DFT results

GaSb3Se3Te3 [Pm]; r2SCAN+rVV10 (remark: without LO-TO splitting); highest phonon wavenumber at q = 0 (without LO–TO splitting) 213 cm⁻¹